Computed values

According to rev-vdW-DF2, an ordered monolayer of the carboxylic acid C7H6O2 (R-COOH → RCOO* + ½ H2, R = phenyl) on bare (100)-oriented ZrN surface (grafting density 4.77 molecules/nm², 2 per simulation cell) (remark: not checked against measurements) has a reaction energy per molecule (from the uncoated surface and the gas, negative if favourable) of -3.32 eV, a reaction energy per area (from the uncoated surface and the gas, negative if favourable) of -15.8 eV/nm² and a work function of the uncoated surface of 2.74 eV. At the r2SCAN+rVV10 on rev-vdW-DF2 geometries level, an ordered monolayer of the thiol C12H10S (R-SH → RS* + ½ H2, R = biphenyl-4-yl) on bare Al(111) (4.84 molecules per nm², 2 per cell) (remark: not checked against measurements; a thicker slab binds a little more weakly) shows a reaction energy per molecule (from the uncoated surface and the gas, negative if favourable) of -1.68 eV. At the BEEF-vdW on rev-vdW-DF2 geometries level, an ordered monolayer of the amine C4H11N (R-NH2 → RNH2*, R = butyl) on clean Rh(111) (grafting density 5.36 molecules/nm², 1 per simulation cell) (remark: not checked against measurements) shows a reaction energy per molecule (from the uncoated surface and the gas, negative if favourable) of -0.78 eV and a work function of the uncoated surface of 5.36 eV. According to r2SCAN+rVV10 on rev-vdW-DF2 geometries, an ordered monolayer of the carboxylic acid C9H18O2 (R-COOH → RCOO* + H*, R = octyl, H* on a surface anion) on bare (10-10)-oriented AlN surface (grafting density 4.32 molecules/nm², 2 per simulation cell) (remark: not checked against measurements) has a reaction energy per molecule (from the uncoated surface and the gas, negative if favourable) of -4.76 eV. At the rev-vdW-DF2 level, an ordered monolayer of the carboxylic acid C8H8O2 (R-COOH → RCOO* + H*, R = benzyl, H* on a surface anion) on bare rutile SnO2(110) (grafting density 3.11 molecules/nm², 2 per simulation cell) (remark: not checked against measurements; sensitive to the slab's thickness) shows a reaction energy per molecule (from the uncoated surface and the gas, negative if favourable) of -2.75 eV and a reaction energy per area (from the uncoated surface and the gas, negative if favourable) of -8.5 eV/nm². According to BEEF-vdW on rev-vdW-DF2 geometries, an ordered monolayer of the phosphonic acid C6H7O3P (R-PO(OH)2 → RPO3H* + ½ H2, R = phenyl) on bare NiAl(110) (4.33 molecules per nm², 2 per cell) (remark: not checked against measurements) has a reaction energy per molecule (from the uncoated surface and the gas, negative if favourable) of -2.07 eV and a work function of the uncoated surface of 4.89 eV. According to optB88-vdW on rev-vdW-DF2 geometries, an ordered monolayer of the phosphonic acid C6H6F9O3P (R-PO(OH)2 → RPO3H* + ½ H2, R = 1H,1H,2H,2H-perfluorohexyl) on bare (110)-oriented RuAl surface (grafting density 2.66 molecules/nm², 1 per simulation cell) (remark: not checked against measurements; r2SCAN+rVV10's magnetism here may be an artefact) has a reaction energy per molecule (from the uncoated surface and the gas, negative if favourable) of -2.63 eV. At the rev-vdW-DF2 level, an ordered monolayer of the thiol C18H38S (R-SH → RS* + ½ H2, R = octadecyl) on bare Re(0001) (5.08 molecules per nm², 1 per cell) (remark: not checked against measurements) shows a reaction energy per molecule (from the uncoated surface and the gas, negative if favourable) of -3.29 eV, a reaction energy per area (from the uncoated surface and the gas, negative if favourable) of -16.7 eV/nm² and a work function of the uncoated surface of 5.24 eV.